Computed values

single sodium atom on the (100) face of gold | transition-state theory on r²SCAN+rVV10 (remark: this method missed its lab check on barriers) | single-path hopping rate in the most favourable direction at 25 °C 1.3e+09 s⁻¹ | single-path hopping rate in the most favourable direction at 100 °C 6.2e+09 s⁻¹ | single-path hopping rate in the most favourable direction at 250 °C 3.5e+10 s⁻¹ | single-path hopping rate in the most favourable direction at 400 °C 9.2e+10 s⁻¹
Fe adatom on single-layer 1T-ZrS<sub>2</sub> | transition-state theory on HSE06//r²SCAN+rVV10 with r²SCAN+rVV10's prefactor (remark: the same calculation in r2SCAN+rVV10 missed its lab check on barriers; the program warned about an electronic state; may depend on the cell and k-mesh; assumes that the spin changes freely along the path) | single-path hopping rate in the most favourable direction at 25 °C 0.042 s⁻¹ | single-path hopping rate in the most favourable direction at 100 °C 29 s⁻¹ | single-path hopping rate in the most favourable direction at 250 °C 51000 s⁻¹ | single-path hopping rate in the most favourable direction at 400 °C 3.2e+06 s⁻¹
isolated Al adatom on Al(111) with in-surface Au at a concentration of 1/4 ML | transition-state theory on PBEsol with r²SCAN+rVV10's prefactor (remark: not checked against measurements; the added element's arrangement is assumed) | single-path hopping rate in the most favourable direction at 25 °C 1.8e+07 s⁻¹ | single-path hopping rate in the most favourable direction at 100 °C 2.2e+08 s⁻¹ | single-path hopping rate in the most favourable direction at 250 °C 3.9e+09 s⁻¹ | single-path hopping rate in the most favourable direction at 400 °C 1.9e+10 s⁻¹
Mg adatom on single-layer 1T-HfS<sub>2</sub> | transition-state theory on rev-vdW-DF2 with r²SCAN+rVV10's prefactor (remark: the same calculation in r2SCAN+rVV10 missed its lab check on barriers) | single-path hopping rate in the most favourable direction at 25 °C 1.8e+06 s⁻¹ | single-path hopping rate in the most favourable direction at 100 °C 4.4e+07 s⁻¹ | single-path hopping rate in the most favourable direction at 250 °C 1.7e+09 s⁻¹ | single-path hopping rate in the most favourable direction at 400 °C 1.3e+10 s⁻¹
isolated Al adatom on monolayer WSe<sub>2</sub> under 3% biaxial tensile strain | transition-state theory on PBEsol with r²SCAN+rVV10's prefactor (remark: the same calculation in r2SCAN+rVV10 missed its lab check on barriers) | single-path hopping rate in the most favourable direction at 25 °C 1.8e+07 s⁻¹ | single-path hopping rate in the most favourable direction at 100 °C 2.2e+08 s⁻¹ | single-path hopping rate in the most favourable direction at 250 °C 3.9e+09 s⁻¹ | single-path hopping rate in the most favourable direction at 400 °C 1.9e+10 s⁻¹
a single Ni adatom on Co(0001) under 1.5% of biaxial compression | transition-state theory on r²SCAN+rVV10 with RPBE's prefactor (remark: not checked against measurements; only a scale, as the barrier is under 3 kT) | single-path hopping rate in the most favourable direction at 25 °C 4.1e+11 s⁻¹ | single-path hopping rate in the most favourable direction at 100 °C 5.9e+11 s⁻¹ | single-path hopping rate in the most favourable direction at 250 °C 8.9e+11 s⁻¹ | single-path hopping rate in the most favourable direction at 400 °C 1.1e+12 s⁻¹
a single Zn adatom on Pd(111) | transition-state theory on r²SCAN+rVV10 with PBEsol's prefactor (remark: this method missed its lab check on barriers; the slab's magnetism may be an artefact; only a scale, as the barrier is under 3 kT) | single-path hopping rate in the most favourable direction at 250 °C 1.2e+11 s⁻¹ | single-path hopping rate in the most favourable direction at 400 °C 2.3e+11 s⁻¹
single W adatom on the Ta(110) surface alloy with 25 at.% Cu in the outermost layer | transition-state theory on r²SCAN+rVV10 (remark: not checked against measurements; the added element's arrangement is assumed) | single-path hopping rate in the most favourable direction at 25 °C 2.8e-13 s⁻¹ | single-path hopping rate in the most favourable direction at 100 °C 3.1e-08 s⁻¹ | single-path hopping rate in the most favourable direction at 250 °C 0.017 s⁻¹ | single-path hopping rate in the most favourable direction at 400 °C 27 s⁻¹
single Na atom adsorbed on the H-passivated Si(100)-2×1 surface with one H per dimer atom | transition-state theory on rev-vdW-DF2 with r²SCAN+rVV10's prefactor (remark: the same calculation in r2SCAN+rVV10 missed its lab check on barriers) | single-path hopping rate in the most favourable direction at 25 °C 1.7e+10 s⁻¹ | single-path hopping rate in the most favourable direction at 100 °C 3.8e+10 s⁻¹
single adatom of Cr on a one-layer-thick MoSe<sub>2</sub> sheet | transition-state theory on HSE06//r²SCAN+rVV10 with r²SCAN+rVV10's prefactor (remark: the same calculation in r2SCAN+rVV10 missed its lab check on barriers) | single-path hopping rate in the most favourable direction at 25 °C 1.4e+10 s⁻¹ | single-path hopping rate in the most favourable direction at 100 °C 4.4e+10 s⁻¹ | single-path hopping rate in the most favourable direction at 250 °C 1.6e+11 s⁻¹
isolated Pt adatom on the bare ZrN(100) surface | transition-state theory on rev-vdW-DF2 with r²SCAN+rVV10's prefactor (remark: the same calculation in r2SCAN+rVV10 missed its lab check on barriers; the program warned about an electronic state) | single-path hopping rate in the most favourable direction at 25 °C 4.1e+08 s⁻¹ | single-path hopping rate in the most favourable direction at 100 °C 2.1e+09 s⁻¹ | single-path hopping rate in the most favourable direction at 250 °C 1.4e+10 s⁻¹ | single-path hopping rate in the most favourable direction at 400 °C 3.8e+10 s⁻¹
isolated Ag adatom on the bare InAs(110) surface | transition-state theory on rev-vdW-DF2 with r²SCAN+rVV10's prefactor (remark: the same calculation in r2SCAN+rVV10 missed its lab check on barriers) | single-path hopping rate in the most favourable direction at 25 °C 5.1e+09 s⁻¹ | single-path hopping rate in the most favourable direction at 100 °C 1.6e+10 s⁻¹ | single-path hopping rate in the most favourable direction at 250 °C 5.8e+10 s⁻¹